Simulation summary

tetragonal O5PaSbTh2 (#129) by r2SCAN+rVV10 -> average volume per atom 16.1 Å³/atom